| formula | method | remark | rate constant kex(25 °C) per path for exchange with a surface atom [s⁻¹] | rate constant kex(100 °C) per path for exchange with a surface atom [s⁻¹] | rate constant kex(250 °C) per path for exchange with a surface atom [s⁻¹] | rate constant kex(400 °C) per path for exchange with a surface atom [s⁻¹] |
|---|---|---|---|---|---|---|
| a single Pt adatom on Cu(100) under 1.5% of biaxial tension | transition-state theory on RPBE with r2SCAN+rVV10's prefactor | not checked against measurements; the prefactor is assumed, and may be tenfold off | 610 | 52000 | 8.4e+06 | 1.4e+08 |